Simulation summary

| Compound | Case | Method | Remark | Result |
|---|---|---|---|---|
| amorphous SiO2 with 4.1 F per nm² | etch step (*O)SiF3 + HF(g) → *OH + SiF4(g) (HF breaking the last Si-O back bond; once the site has reacted with 2 HF), at the Si that starts bonded to F at 1.56, F at 1.57, F at 1.57 and O at 1.60 Å, whose 1.60 Å bond breaks, 1.45 nm² cell | rev-vdW-DF2//r2SCAN+rVV10 | not checked against measurements; one patch of a glass that a learned potential made; one site of one small amorphous model; the surface is metastable, as it has a lower form | ΔE_ads prior to reaction (< 0 when bound) -0.37 eV; ΣE(isolated products) − ΣE(isolated reactants) -0.10 eV; reaction energy ΔE_r (free reactants to adsorbed products, desorption excluded) -0.32 eV; desorption energy of the gas-phase product 0.22 eV |
| otherwise H-passivated Si(001)-2×1 surface | reaction PCl3(g) → PCl2* + Cl* (dissociative adsorption) at neighbouring atoms of two dimers in one row (bare Si and bare Si), 2.36 nm² supercell | r2SCAN+rVV10 | not checked against measurements | adsorption energy of the reactant before it reacts (negative values mean binding) -1.12 eV; ΔE_rxn from the separated reactants to the product -3.30 eV |